Simulation summary

[rVV10] SnGe₄SeTe₄ (space group R3m): directionally averaged hole effective mass (harmonic mean) = 0.271 mₑ
[GFN1-xTB (tight binding)] Ge₃Si₇ (space group Cm): directionally averaged hole effective mass (harmonic mean) = 0.240 mₑ, arithmetic mean of the Voigt and Reuss shear moduli = 42.61 GPa, aggregate Young's modulus Y (VRH) = 108.8 GPa, Poisson's ratio from the Hill-averaged bulk and shear moduli = 0.277, empirically predicted hardness HV = 6.433 GPa
[GFN1-xTB (tight binding)] SiGe (space group P2₁/m): directionally averaged hole effective mass (harmonic mean) = 0.172 mₑ
[DFT (PBEsol)] GeSiO₄ (space group P-42₁m), +2.4% biaxial strain in the (100) plane, other dimensions held: directionally averaged hole effective mass (harmonic mean) = 1.333 mₑ, mean in-plane stress σ∥ (positive = tensile) = 14.70 GPa